Simulation summary

| compound | symmetry | case | method | remark | result |
|---|---|---|---|---|---|
| Si2N2O | Cmc21 | B on Si's site, charge 0, spin 1/2, about C1 symmetry, nucleus: Si with 1 O at 1.61 Å and 3 N at 1.69 to 1.81 Å, 1.81 Å from the atom with the most spin, mean of 2 alike | DD-PBE0 on HSE06 geometries | the isotropic part lacks core polarization | isotropic ²⁹Si hyperfine coupling a 28.5 MHz; axial ²⁹Si hyperfine coupling b (A∥ = a + 2b) 0.32 MHz |
| reaction Al(CF3)Cl(g) + e⁻ → Al(CF3)(g) + Cl⁻(g) | - | - | ωB97M-V//ωB97X-D3(BJ) | not checked against measurements | thermochemical threshold energy at 0 K -0.31 eV |
| orthorhombic nickel monosilicide | Pnma | MnP-type, b < a < c, uniaxial tension along [010], all other stress components relaxed | r2SCAN | - | transverse strain (along [100], at 1% tensile strain) -0.4 %; transverse strain (along [100], at 2.5% tensile strain) -1.0 %; transverse strain (along [100], at 5% tensile strain) -2.0 %; transverse strain (along [100], at 7.5% tensile strain) -2.7 %; transverse strain (along [100], at 8.8% tensile strain) -3.1 %; transverse strain (along [100], at 10% tensile strain) -3.2 % |
| (001)-oriented SrIrO3/P4mm-PbTiO3/SrIrO3 heterostructure with IrO2-terminated electrodes under short-circuit boundary conditions | - | film: 17 cation layers, termination: PbO, electrodes: SrIrO3 (cubic perovskite) strained to the film, model: abrupt single-domain | r2SCAN+rVV10 | not checked against measurements; a band edge is near the Fermi level in r2SCAN+rVV10, so carriers may spill into the film | out-of-plane polarization in the film's middle as a share of the bulk's 82 % |
| interstitial H in amorphous Ga-Zn-O with an Ga/Zn atomic ratio of 1/1 | - | 162-atom supercell, sample 6 | HISS + transition-state theory with r2SCAN prefactors | a learned potential made the glass; the activation energy is too high, to judge by measurements | log10 of the defect's diffusivity in cm²/s (charge +1, at 100 °C) -19.5; log10 of the defect's diffusivity in cm²/s (charge +1, at 200 °C) -15.8; log10 of the defect's diffusivity in cm²/s (charge +1, at 300 °C) -13.3; log10 of the defect's diffusivity in cm²/s (charge +1, at 400 °C) -11.6 |
| cyclo[C(CH2CH2)CH(O)CHCHCHCH](ads) + O(ads) → cyclo[C(CH2CH)CH(O)CHCHCHCH](ads) + OH(ads) on Ru(10-11) | - | - | r2SCAN+rVV10//rev-vdW-DF2 | not checked against measurements | reaction energy (each species adsorbed separately) 0.20 eV |
| SiCl3CH3 adsorbed on Ru/Si-terminated CsCl-type RuSi(110) | - | - | r2SCAN+rVV10//rev-vdW-DF2 | the same calculation in rev-vdW-DF2 missed its lab check on binding energies | harmonic free energy of adsorption at 10 Pa (200 °C) 0.60 eV; harmonic free energy of adsorption at 10 Pa (300 °C) 0.84 eV; harmonic free energy of adsorption at 10 Pa (400 °C) 1.08 eV |
| amorphous SiO2 with 4.1 OH per 100 Å² of surface | - | reaction OH* + FC6H4NH2 → C6H5FN* + H2O, surface cell area 1.45 nm², p = 10 Pa | transition-state theory on rev-vdW-DF2//r2SCAN+rVV10 | not checked against measurements; one patch of a glass that a learned potential made; the slab has a lower form | Arrhenius activation energy of desorption of the gaseous product (250 °C) 0.37 eV; log10 of the rate constant of desorption of the gaseous product in s⁻¹ (250 °C) 12.3 |